Q: What does an optimally tuned hybrid (PBE-based) give for Cu2InBSe4 (I-4)?
A: The tuned share of exact exchange at short range is 25.3 % and the spread of the Wannier function that it's tuned on is 5.06 Å².

Task: estimate the an optimally tuned hybrid (PBE-based) result for AlSiTe (R$\bar{3}$m).
Answer: tuned share of exact exchange at short range 20.9 % and spread of the Wannier function that it's tuned on 2.33 Å²

Q: What does an optimally tuned hybrid (PBE-based) give for Ba$_2$HfO$_4$ (I4/mmm)?
A: The tuned share of exact exchange at short range is 24.1 % and the spread of the Wannier function that it's tuned on is 1.63 Å².

Task: estimate the an optimally tuned hybrid (PBE-based) result for LaCu$_3$Se$_3$ (P$\bar{3}$1m).
Answer: tuned share of exact exchange at short range 24.7 % and spread of the Wannier function that it's tuned on 2.90 Å²

Task: estimate the an optimally tuned hybrid (PBE-based) result for Cu$_2$InBS$_4$ (I$\bar{4}$2m).
Answer: tuned share of exact exchange at short range 25.4 % and spread of the Wannier function that it's tuned on 0.69 Å²

Task: estimate the an optimally tuned hybrid (PBE-based) result for ZnIn$_2$SnO$_6$ (R3).
Answer: tuned share of exact exchange at short range 23.2 % and spread of the Wannier function that it's tuned on 1.12 Å²

Q: What does an optimally tuned hybrid (PBE-based) give for double perovskite Ba2MgWO6 (Fm-3m)?
A: The tuned share of exact exchange at short range is 22.2 % and the spread of the Wannier function that it's tuned on is 1.54 Å².

Q: What does an optimally tuned hybrid (PBE-based) give for In$_2$SeS$_2$ (I4$_1$md)?
A: The tuned share of exact exchange at short range is 34.5 % and the spread of the Wannier function that it's tuned on is 2.30 Å².

Task: estimate the an optimally tuned hybrid (PBE-based) result for α-SrGe(PO$_4$)$_2$.
Answer: tuned share of exact exchange at short range 36.4 % and spread of the Wannier function that it's tuned on 0.94 Å²

Task: estimate the an optimally tuned hybrid (PBE-based) result for chalcopyrite LiGaTe$_2$.
Answer: tuned share of exact exchange at short range 35.0 % and spread of the Wannier function that it's tuned on 2.85 Å²

Task: estimate the an optimally tuned hybrid (PBE-based) result for Sc4In2O9 (P-3c1).
Answer: tuned share of exact exchange at short range 24.3 % and spread of the Wannier function that it's tuned on 3.08 Å²

Q: What does an optimally tuned hybrid (PBE-based) give for stannite-type Cu$_2$ZnSiTe$_4$?
A: The tuned share of exact exchange at short range is 30.6 % and the spread of the Wannier function that it's tuned on is 3.18 Å².